Computed values

1. triclinic potassium gold tin sulfide K2Au2SnS4 (space group No. 2): revPBE+D3 computed band gap 1.68 eV [measured: band gap 2.78 eV]